compound & space group & case & theory & remark & result \\
\hline
ordered PbSe0.5Te0.5 & #156 & - & PBE & - & hole effective mass m_h* harmonically averaged over directions 0.462 m_e \\
Ge3Ni3PtSi & #6 & -1% equibiaxial strain in (001) & MACE-MPA-0 (machine-learned potential) & - & mean atomic volume 14.0 Å³/atom \\
ordered AlP0.75As0.25 & #121 & - & PET-OMAD-S (machine-learned potential) & without LO-TO splitting & maximum zone-center phonon frequency (no LO-TO splitting) 426 cm^-1 \\
Cr3FeO6 & #146 & -1% equibiaxial strain in (0001) & PBE & - & a 4.915 Å; unit-cell edge length c 14.01 Å; ρ_calc 5.233 g/cc; average distance from each atom to its closest neighbor 1.946 Å; shortest Fe–X distance (X in the first shell) 1.956 Å; maximum first-shell bond length around iron 2.154 Å \\
B2NP & #187 & at a pressure of 2 GPa & GFN1-xTB (tight binding) & doubtful: it relaxed to a cell whose proportions differ from the given one's by over 8% & calculated smallest direct gap 0.650 eV \\
Al4CoNi2Ru & #47 & - & PBEsol & - & ρ_calc 6.657 g/cc; average distance from each atom to its closest neighbor 2.490 Å; a 2.947 Å; lattice parameter b 5.644 Å; unit-cell edge length c 5.779 Å; avg. NN distance at the Ru site (8 neighbors) 2.515 Å \\
Cl2Mn & - & 2D form & HSE06 & not the ground state & EA 3.11 eV \\
Mn2Pd3Ag3 & I4mm & +0.75% uniaxial strain along [001] & PBE & - & calculated band-gap energy 0.00 eV \\
CrMo2N3 & #167 & - & r2SCAN & doubtful: it includes the strain energy of another functional's geometry & E − E(R-3 ordering) 75.60 meV atom⁻¹ \\
half-Heusler PtSnZr & - & - & PBE & - & calculated smallest direct gap 1.595 eV \\
Ge2N4Si & #160 & +1.5% biaxial strain parallel to (0001), zero out-of-plane strain & PBE & - & calculated smallest direct gap 1.852 eV \\
Ba2O6SnTi & #123 & at a pressure of 10 GPa & PBEsol & - & ΔV/V_0 -5.236 % \\